Task: estimate the r2SCAN meta-GGA result for Cl substituting for F (Cl_F) (4-fold site) in rhombohedral NaF3 (R-3m) (1 in 24).
Answer: energy of substitution 0.6 eV

Task: estimate the HSE06 hybrid DFT result for Zr substituting for Lu (Zr_Lu) in monoclinic potassium lutetium tungstate (C2/c) (1 in 4).
Answer: calculated largest energy gap near the Fermi level 4.349 eV and calculated HOMO-LUMO energy gap ΔEHL 0.000 eV

Task: estimate the GGA-PBEsol result for the (100) surface of orthorhombic Ti2Zn5Si (Pbam) (8.2 Å film).
Answer: average distance from each atom to its closest neighbor 2.537 angstrom, z_max − z_min of the slab's atomic positions 7.564 angstrom and shortest nearest-neighbor distance 2.474 angstrom

Q: What does GGA-PBEsol give for the (101) surface of Ti3Pd2 (P4/mmm) (11.2 Å film)?
A: The magnetic moment per atom is 0.2 μB per atom.

Q: What does r2SCAN meta-GGA give for Rh substituting for Pt in Fr2PtH2 (I4/mmm) (1 in 5)?
A: The energy of substitution is 2.3 eV.

Task: estimate the optB88-vdW result for In substituting for Si in monoclinic Cu2SiS3 (Cc) (1 in 6) (remark: doubtful: it includes the strain energy of another functional's geometry).
Answer: energy of substitution 0.4 eV

Q: What does HSEsol give for NbPd9Ag2 (P4/mmm)?
A: The DOS near EF (about ±0.4 eV) is 0.503 states/eV per atom.

Task: estimate the HSE06 hybrid DFT result for MgZn3Sn2O8 (C2/m).
Answer: calculated largest energy gap near the Fermi level 3.079 eV and calculated HOMO-LUMO energy gap ΔEHL 3.079 eV